First-principles data

| formula | symmetry | system | functional | remark | energy of formation [eV per atom] |
|---|---|---|---|---|---|
| monoclinic HfK<sub>2</sub>Li<sub>2</sub>Se<sub>4</sub> | C2/m, #12 | - | OFR2 | doubtful: it includes the strain energy of another functional's geometry | -1.4 |
| tetragonal Cu<sub>8</sub>Pd | I4/mmm, #139 | - | r2SCAN+rVV10 | doubtful: it includes the strain energy of another functional's geometry | 0.0 |
| ZnCd2HgTe4 | P-42m | - | r²SCAN | - | -0.5 |
| tetragonal Sc<sub>3</sub>Zr | P4/mmm, #123 | - | r²SCAN | - | 0.0 |
| Ba6RuOsN6O | R3 | - | r²SCAN | - | -1.0 |
| La4In2O | I4/mmm | - | HSE | - | -1.2 |
| monoclinic BaP<sub>2</sub>Pd<sub>8</sub> | C2/m, #12 | - | r²SCAN | - | -0.6 |
| HfZrCS | R3m | - | mBEEF | doubtful: it includes the strain energy of another functional's geometry | -1.4 |
| Cr4Fe8AlGa3 | P-43m | - | MACE-MPA-0 (machine-learned potential) | - | 0.0 |
| tetragonal Mn<sub>4</sub>Pb<sub>3</sub>Sc<sub>4</sub>Si | I4mm, #107 | - | GGA-PBEsol | - | -0.2 |
| PdGa3Sn | P21/m | - | r2SCAN+SOC | doubtful: it includes the strain energy of another functional's geometry | -0.2 |
| Ga2Al3As2Sb3 | R3m | - | PET-OMAD-S+D3(BJ) (machine-learned potential) | - | -0.1 |
| CaRh2GaGe | I4mm | - | SG4 | doubtful: it includes the strain energy of another functional's geometry | -0.8 |
| tetragonal Au<sub>2</sub>CuTa | P4mm, #99 | - | rev-vdW-DF2 | doubtful: it includes the strain energy of another functional's geometry | 0.0 |
| Hf3TiTe8 | R-3m | sheet, 1 layer | HSE06+D3(BJ) | doubtful: it includes the strain energy of another functional's geometry | -0.7 |
| monoclinic AgClCoCs<sub>2</sub>I<sub>5</sub> | Cm, #8 | - | SevenNet-l3i5+D3(BJ) (machine-learned potential) | - | -1.0 |